DFT results

| compound | symmetry | functional | result |
|---|---|---|---|
| Cs2MnSnTe4 | Fddd, orthorhombic | r2SCAN+rVV10 | stiffness coefficient c44 3.4 GPa; stiffness coefficient c55 5.5 GPa; stiffness coefficient c66 8.4 GPa |
| Zr3C2 | C2/m, monoclinic | r2SCAN | stiffness coefficient c44 92.2 GPa; stiffness coefficient c55 101 GPa; stiffness coefficient c66 115 GPa; stiffness coefficient c15 9.3 GPa; stiffness coefficient c25 -4.1 GPa; stiffness coefficient c35 1.7 GPa |
| CrCl2 | Pnnm, orthorhombic | r2SCAN+U | stiffness coefficient c44 11.6 GPa; stiffness coefficient c55 8.1 GPa; stiffness coefficient c66 17.1 GPa |
| CaNi2Fe(PO4)3 | Imma, orthorhombic | r2SCAN+U | stiffness coefficient c44 55.5 GPa; stiffness coefficient c55 71.8 GPa; stiffness coefficient c66 52.1 GPa |